Calculated properties

DFT-r2SCAN run on Ca4AgGa3 (Pmm2) finished: states at the Fermi level per eV per atom of its element (Ca 3d) = 0.46, states at the Fermi level per eV per atom of its element (Ag 4d) = 0.052, states at the Fermi level per eV per atom of its element (Ga 4s) = 0.028, states at the Fermi level per eV per atom of its element (Ga 4p) = 0.70